* SnSi7 [P-4m2], (001) in-plane biaxial strain of +1%: r2SCAN average volume per atom 22.0 Å3/atom